{"formula": "an adlayer of atomic O on Si-terminated NiSi2(111)", "case": "1.15 nm² cell", "xc": "rev-vdW-DF2", "remark": "the surface itself rearranges; at best metastable in rev-vdW-DF2; lies above a mixture of thinner and denser layers in rev-vdW-DF2; may be far too high, as forms that rebuild the surface were set aside", "Φ at 12.2 adsorbates per nm² [eV]": 6.51, "mean net charge per adsorbate from Bader analysis, coverage 12.2 per nm² [e]": -1.44}
{"formula": "hydroxylated monoclinic HfO2(001), with 7.6 bridging OH per nm², after replacing 3.8 OH per nm² by F", "case": "reaction OH(surface) + HF(g) → F(surface) + H2O(g), 1.05 nm² cell", "xc": "RPBE//r2SCAN+rVV10", "remark": "not checked against measurements", "average reaction energy from zero to this coverage [eV]": -0.55, "coverage-averaged reaction energy, 1.9 nm⁻² → this coverage [eV]": -0.54}
{"formula": "isolated neutral P–Cu atom pair", "case": "lowest state identified, spin-unrestricted SCF", "xc": "scalar-relativistic Hartree-Fock", "remark": "unlike r2SCAN's", "net number of unpaired spins at a separation of 0.3 Å": 2, "net number of unpaired spins at a separation of 0.7 Å": 2}
{"formula": "reaction Ta(N(CH3)2)(NH)* → Ta(N(CH3)2)* + NH* on N-terminated ε-TaN(10-11)", "xc": "RPBE//rev-vdW-DF2", "remark": "the saddle has no imaginary mode on a rigid slab", "intrinsic activation energy of the surface step, from the adsorbed reactant [eV]": 0.43}
{"formula": "Cl substituting for Si at the coincidence interface of tetragonal MoSi2(110) with Ta-terminated WC-type TaN(0001)", "case": "one solute atom per 0.71 nm², matched at 4:9 surface cells, rotated by 0.1°, TaN strained by 2.8% and 2.5%", "xc": "r²SCAN", "remark": "this method missed its lab check; an idealized interface, with no sites tried inside the TaN; the host has moments that may be an artifact; the conductor would break within itself first", "effect of solute on work of separation, per solute atom, Rice-Wang (positive = cohesion-enhancing, negative = embrittling), MoSi2-side fracture surface carrying the solute [eV]": -3.63, "ΔW_sep (solute on the MoSi2 fracture surface) [J m⁻²]": -0.82}
{"formula": "a-In–Ga–Zn–O with cation ratio In:Ga:Zn = 1:2:1", "case": "O atom (bonded to 1 In and 3 Zn; 3.43 Å from the defect) at an O vacancy (charge +2; the missing O was bonded to 2 Ga and 1 Zn; nearest metals Zn at 2.2 Å, Ga at 2.3 Å, Ga at 2.3 Å, Ga at 3.0 Å and Ga at 3.2 Å)", "xc": "r²SCAN", "remark": "such values missed their lab check; a learned potential made the glass", "C_Q(¹⁷O) [MHz]": 1.45, "η (EFG)": 0.29}
{"formula": "atomic O on Co(0001)", "xc": "RPBE//rev-vdW-DF2", "remark": "the same calculation in rev-vdW-DF2 missed its lab check", "formation energy with H2O(g) and H2(g) as reference states [eV]": 0.11}
{"formula": "amorphous InGaZnO4", "case": "Ga atom (bonded to 4 O; 3.08 Å from the defect) at interstitial H (charge -1; as a hydroxyl; nearest metals Zn at 2.2 Å, Ga at 2.4 Å, Ga at 2.6 Å, In at 2.7 Å and Ga at 3.1 Å)", "xc": "HSE06 on r2SCAN geometries", "remark": "such values missed their lab check; a learned potential made the glass; the structure isn't a minimum in HSE06; metals trap two of the electrons, and in HSE06 such forms are almost never as stable as charge +1; includes a lasting rearrangement of the glass", "⁷¹Ga C_Q [MHz]": -16.0}